The point defect V_Te in CuGaTeSe (Cc) was studied in r2SCAN+rVV10 with HSE06 band edges (remark: further charges may be stable), where its E(0/+2) - E_VBM equals 0.03 eV, its E_CBM - E(0/+2) equals 1.33 eV, its E(−2/0) - E_VBM equals 0.88 eV and its E_CBM - E(−2/0) equals 0.47 eV. N on O's site in Ca4Al6O13 (I-43m) (site 24g at 0.14 0.14 0.41) was studied in HSE06, where its E(−1/0) - E_VBM equals 3.47 eV and its E_CBM - E(−1/0) equals 2.09 eV. The point defect Li_Cd in CdAl4Sb4S (R3m) was studied in r2SCAN+rVV10 with HSE06 band edges, where its E(−1/0) - E_VBM equals 0.05 eV and its E_CBM - E(−1/0) equals 1.29 eV. Within HSE06, Mg on W's site in Sr2MgWO6 (I4/m) is found to have an E(−3/−1) - E_VBM of 1.64 eV, an E_CBM - E(−3/−1) of 2.82 eV, an E(−4/−3) - E_VBM of 2.00 eV and an E_CBM - E(−4/−3) of 2.46 eV. Within HSE06, the point defect O_i in scheelite-type CaSeO4 is found to have an E(+1/+2) - E_VBM of 1.44 eV, an E_CBM - E(+1/+2) of 4.34 eV, an E(0/+1) - E_VBM of 1.84 eV, an E_CBM - E(0/+1) of 3.94 eV, an E(−2/0) - E_VBM of 3.85 eV and an E_CBM - E(−2/0) of 1.93 eV. The V_B–Be_B pair in hexagonal BN was studied in PBE0 (remark: Be_B–v_B(-3) may not be converged; Be_B–v_B can rearrange into a lower defect), where its E(−3/−2) - E_VBM equals 4.92 eV. Within r2SCAN+rVV10 with HSE06 band edges, the point defect Eu_Cd in Cd5TeS4 (I-4m2) (site at 0 0 0, multiplicity 2, Wyckoff letter a) is found to have an E(0/+1) - E_VBM of 0.46 eV and an E_CBM - E(0/+1) of 0.92 eV. Within DD-RSH-CAM, the point defect V_Se in orthorhombic BiSbSe3 (Pnma) (Wyckoff position 4c at (0.21, 0.25, 0.3)) (remark: further charges may be stable) is found to have an E(0/+2) - E_VBM of 1.12 eV and an E_CBM - E(0/+2) of 0.16 eV. Mg on Hf's site next to Sn on Hf's site in monoclinic HfO2 (P21/c) was studied in r²SCAN, where its E(−2/0) - E_VBM equals 0.58 eV and its E(−4/−2) - E_VBM equals 4.06 eV. The O_i–Ga_In pair in bixbyite In2O3 was studied in PBE0, where its E(+1/+2) - E_VBM equals 1.10 eV and its E(0/+1) - E_VBM equals 1.50 eV. The point defect Ta_U in K2UO4 (I4/mmm) was studied in r2SCAN with HSE06 band edges, where its E(−1/0) - E_VBM equals 1.55 eV and its E_CBM - E(−1/0) equals 2.37 eV. Interstitial Cu in Pd(IO3)2 (Pbca) was studied in r2SCAN+rVV10 with HSE06 band edges, where its E(+1/+2) - E_VBM equals 0.72 eV, its E_CBM - E(+1/+2) equals 2.14 eV, its E(0/+1) - E_VBM equals 2.00 eV and its E_CBM - E(0/+1) equals 0.86 eV.